Ti5VAlC3 (R3m) by PET-OMat-S (machine-learned potential) → cell volume per atom 13 Å3/atom
Fe₅Co₂Ni (R3m, No. 160) by PET-OMat-S (machine-learned potential) → cell volume per atom 11 Å3/atom